RPBE//rev-vdW-DF2 predicts that the reaction cyclo[CH(O)CHCHCHCH]* → (Cp)* + O* on W(110) (remark: not checked against measurements) has a reaction energy at infinite separation of the adsorbed species of -1.52 eV.

HSE06-D3(BJ)//r²SCAN+rVV10 gives the reaction O-H* + Hf(NMe2)4 → O-Hf(NMe2)3* + HNMe2 (first ligand exchange) on hydroxylated monoclinic ZrO2(001), with 7.5 bridging OH per nm² (1.07 nm² cell) (remark: not checked against measurements) an energy change on going from the separated reactants to the separated products of -2.50 eV, a ΔE_rxn from the separated reactants to the separated products, at the most favourable site found of -2.99 eV, a ΔE_rxn from the separated reactants to the adsorbed products, prior to desorption of -3.01 eV and an E_des (product) of 0.52 eV.